Computed values

PBEsol ΔSCF on r2SCAN+rVV10 geometries run on hydroxylated m-HfO₂(001) at a bridging OH coverage of 7.6 nm⁻², N atom (in C6H18N3Sn; bonded to 2 C and Sn, and to Hf of the surface) of the adsorbed product of the step O-H* + Sn(NMe2)4 → O-Sn(NMe2)3* + HNMe2, coverage 0.95 per nm² (remark: its lab check passed, but had no case like this; the product may have lower forms) finished: N 1s binding energy (referenced to the vacuum level of the adsorbate-free surface, calibrated to one measured line) = 403.35 eV
r2SCAN ΔSCF on r2SCAN+rVV10 geometries run on SiO₂(101) (α-cristobalite, single SiOH: 4.9 nm⁻²), N atom (in a molecule with no bond to the surface; bonded to 3 H; accepting an H bond from O, donating an H bond to O) of intact adsorbed NH3, coverage 0.61 per nm² (remark: its lab check passed, but had no case like this) finished: N 1s binding energy (referenced to the vacuum level of the adsorbate-free surface, calibrated to one measured line) = 405.84 eV
r2SCAN ΔSCF on r2SCAN+rVV10 geometries run on Si(100)-(2×1), with one H on each dimer atom, N atom (in C6H19AlN3; bonded to H, 2 C and Al) of reacted Al(NMe2)3 (turned into C6H19AlN3 (with H from the slab, on Si)), coverage 0.85 per nm² (remark: its lab check passed, but had no case like this; other products may be lower) finished: N 1s binding energy (referenced to the vacuum level of the adsorbate-free surface, calibrated to one measured line) = 405.54 eV
PBEsol ΔSCF on r2SCAN+rVV10 geometries run on bare (-111) surface of monoclinic ZrO₂, N atom (in C6H18N3Zr; bonded to 2 C and Zr) of reacted Zr(NMe2)4 (split into C6H18N3Zr (on O and Zr) and C2H6N (on Zr)), coverage 0.75 per nm² (remark: its lab check passed, but had no case like this; other products may be lower) finished: N 1s binding energy (referenced to the vacuum level of the adsorbate-free surface, calibrated to one measured line) = 403.02 eV
PBEsol ΔSCF on r2SCAN+rVV10 geometries run on gaseous tris(dimethylamino)arsine (As(NMe2)3), N atom (bonded to 2 C and As; one of 3 alike), isolated molecule (remark: its lab check passed, but lacked some of these elements) finished: N 1s binding energy (referenced to the vacuum level, calibrated to one measured line) = 403.78 eV, N 1s XPS peak shift in binding energy, referenced to N with 3 bonded H neighbours in NH₃ vapour = -1.74 eV
PBEsol ΔSCF on r2SCAN+rVV10 geometries run on uncovered (111) face of iridium, N atom (in C3H9AlN; bonded to 3 C and Al) of reacted AlH3(NMe3) (split into C3H9AlN (on Ir) and 3 × H (on Ir)), coverage 0.98 per nm² (remark: its lab check passed, but had no case like this; other products may be lower; the hole is probably overscreened in this small cell) finished: binding energy Eb of the nitrogen 1s level with respect to the Fermi energy after calibration to one experimental line = 402.38 eV
HSE06 ΔSCF on r2SCAN+rVV10 geometries run on β-Si3N4(0001) with 6.0 NH2 and 6.0 NH per nm², surface N atom (bonded to 2 H and Si, and to Zr of the adsorbate; 0.1 Å above the adsorbate-free surface's top heavy atom) beside the adsorbed product of the step N-Zr(NMe2)3* + NH3 → N-Zr(NH2)(NMe2)2* + HNMe2 (earlier: Zr(NMe2)4 binds at N-H and loses NMe2 as HNMe2), coverage 0.67 per nm² (remark: its lab check passed, but had no case like this; the product may have lower forms) finished: N 1s binding energy (referenced to the vacuum level of the adsorbate-free surface, calibrated to one measured line) = 402.60 eV, N 1s CLS relative to the substrate component = 2.16 eV
r2SCAN ΔSCF run on amorphous HfO₂ sandwiched between TiN(001) electrodes, N atom (bonded to 1 Al at 2.06 Å and 4 Ti at 2.08 to 2.16 Å; bonded to the added Al; in the electrode's outer plane) at Al on Ti's site (0.3 Å outside the electrode's outer plane) in a stack (remark: atoms' shifts narrowly missed their lab check; one small model of the interface; the stack has a lower, rebuilt form) finished: binding energy of the nitrogen 1s core level from the Fermi energy, calibrated using one experimental line = 396.47 eV, ΔEB(N 1s) relative to the electrode-interior average without the defect = -0.66 eV
PBEsol ΔSCF on r2SCAN+rVV10 geometries run on Ru(0001)-(2×2) with 0.25 ML of O in hcp sites, N atom (in N2; bonded to N) of reacted N2O (split into N2 (on Ru) and O (on Ru)), coverage 0.99 per nm² (remark: other products may be lower) finished: binding energy Eb of the nitrogen 1s level with respect to the Fermi energy after calibration to one experimental line = 398.83 eV
PBEsol ΔSCF on r2SCAN+rVV10 geometries run on AlN(0001) slab with a mixed top termination of 75% Al–NH₂ and 25% Al–NH₃ (remark: its lab check passed, but had no case like this; the slab has an unscreened polarization field) finished: N 1s binding energy (interior line, about 6 Å deep, referenced to the vacuum level, calibrated to one measured line) = 400.84 eV
r2SCAN ΔSCF on r2SCAN+rVV10 geometries run on uncovered (110) face of tungsten, N atom (in C6H6N; bonded to H and C, and to 2 W of the surface) of the adsorbed product of the step aniline → NHPh* + H* (aniline dissociates at a bond to H), coverage 0.88 per nm² (remark: its lab check passed, but had no case like this; the product may have lower forms) finished: binding energy Eb of the nitrogen 1s level with respect to the Fermi energy after calibration to one experimental line = 398.51 eV
PBEsol ΔSCF on r2SCAN+rVV10 geometries run on hydroxylated anatase TiO2(001), with 4.7 terminal OH per nm², N atom (in C4H12N2Ti; bonded to 2 C and Ti) of the adsorbed product of the step O-H* + O-Ti(NMe2)3* → (O)2Ti(NMe2)2* + HNMe2 (earlier: Ti(NMe2)4 binds at O-H and loses NMe2 as HNMe2), coverage 0.78 per nm² (remark: its lab check passed, but had no case like this; the real surface's full reconstruction is left out; the product may have lower forms) finished: N 1s binding energy (referenced to the vacuum level of the adsorbate-free surface, calibrated to one measured line) = 403.35 eV
HSE06 ΔSCF on r2SCAN+rVV10 geometries run on GaN(10-10), with one NH2 on each top Ga and one H on each top N, surface N atom (bonded to H and Ga, and to Mo of the adsorbate; 0.1 Å above the adsorbate-free surface's top heavy atom) beside the adsorbed product of the step N-H* + MoO2Cl2 → N-MoO2Cl* + HCl, coverage 1.01 per nm² (remark: its lab check passed, but had no case like this; the product may have lower forms) finished: N 1s binding energy (referenced to the vacuum level of the adsorbate-free surface, calibrated to one measured line) = 401.61 eV, N 1s CLS relative to the substrate component = 0.43 eV
PBEsol ΔSCF on r2SCAN+rVV10 geometries run on pristine C54 TiSi₂(001), N atom (bonded to 3 Si) of intact adsorbed trisilylamine, coverage 0.64 per nm² (remark: its lab check passed, but had no case like this; the thin slab distorts; the surface is metastable, as it has a lower form; at best metastable, as a reacted form is lower; a bond of the surface opens) finished: binding energy Eb of the nitrogen 1s level with respect to the Fermi energy after calibration to one experimental line = 398.03 eV
PBEsol ΔSCF on r2SCAN+rVV10 geometries run on OH-terminated amorphous InGaZnO₄ (6.9 OH nm⁻²), N atom (bonded to 2 C and Si, and to Zn of the surface) of intact adsorbed SiMe2(NMe2)2, coverage 0.86 per nm² (remark: its lab check passed, but had no case like this; one small patch, and a learned potential made the glass; the surface is metastable, as it has a lower form; a bond of the surface opens) finished: N 1s binding energy (referenced to the vacuum level of the adsorbate-free surface, calibrated to one measured line) = 404.12 eV
PBEsol ΔSCF on r2SCAN+rVV10 geometries run on hydroxylated (010) face of beta-Ga₂O₃ bearing 5.8 terminal and 5.8 bridging OH groups per square nanometer, N atom (in C6H18HfN3; bonded to 2 C and Hf; one of 2 alike) of the adsorbed product of the step O-H* + Hf(NMe2)4 → O-Hf(NMe2)3* + HNMe2, coverage 0.73 per nm² (remark: its lab check passed, but had no case like this; the product may have lower forms) finished: N 1s binding energy (referenced to the vacuum level of the adsorbate-free surface, calibrated to one measured line) = 402.21 eV